When Ga_Mo in free-standing monolayer 2H-MoS2 is calculated with r2SCAN+rVV10 (remark: a lower bound, as the guest's own compounds aren't counted; not checked against measurements), the formation energy when neutral (Mo-rich, with Ga from solid Ga) is 4.75 eV and the formation energy when neutral (S-rich, with Ga from solid Ga) is 1.97 eV.
We ran rev-vdW-DF2 on Se vacancy filled by OH in a freestanding 2H-WSe2 monolayer (remark: a lower bound, as the guest's own compounds aren't counted; not checked against measurements) and found that its formation energy when neutral (W-rich, with O from O2 gas and H from H2 gas) is -1.12 eV and its formation energy when neutral (Se-rich, with O from O2 gas and H from H2 gas) is -0.38 eV.
When Cr_S in free-standing monolayer 2H-WS2 is calculated with DFT-HSE06 (remark: a hybrid suits the metal reservoir poorly; not checked against measurements), the formation energy when neutral (from bcc Cr and α-S) is 3.67 eV.